PET-OMat-S (machine-learned potential) gives a (001)-oriented surface of Ni<sub>2</sub>CoSi<sub>6</sub> (Immm) (22.9 Å thick) a surface formation energy of 1.32 J m⁻².
DFT (PBEsol) gives the (11-20) surface of SrCu2Ga (R-3m) (4.2 Å film) a surface formation energy of 1.02 J m⁻².
DFT-LDA predicts that a (001)-oriented surface of ReW<sub>2</sub> (Fmmm) (13.2 Å thick) has a surface formation energy of 3.74 J m⁻².
DFT (PBEsol) gives a (11-20)-oriented surface of InBSb<sub>2</sub> (P3m1) (6.1 Å thick) a surface formation energy of 0.11 J m⁻².